DFT results

Formula & System & Theory & Magnetic moment from the spin density inside the Hf's atomic spheres at a simulation time of 16.08 fs [Bohr magnetons] & Magnetic moment from the spin density inside the Hf's atomic spheres at a simulation time of 32.89 fs [Bohr magnetons] & Magnetic moment from the spin density inside the Hf's atomic spheres at a simulation time of 49.74 fs [Bohr magnetons] & Magnetic moment from the spin density inside the Hf's atomic spheres at a simulation time of 72.19 fs [Bohr magnetons] & Magnetic moment from the spin density inside the Hf's atomic spheres at a simulation time of 103.07 fs [Bohr magnetons] & Magnetic moment from the spin density inside the Hf's atomic spheres at a simulation time of 136.75 fs [Bohr magnetons] \\
\hline
pristine (100) facet of HfN & recoil ejection of Hf from the surface, kick along the outward normal to the Hf atom, which has 5 Hf-N bonds to the surface and lies 0.14 Å below the highest atom, 0.82 nm² cell at 0 K, one trajectory after a recoil of 10.5 eV & r²SCAN molecular dynamics & 0.34 & 0.44 & 0.40 & 0.36 & 1.20 & 1.27 \\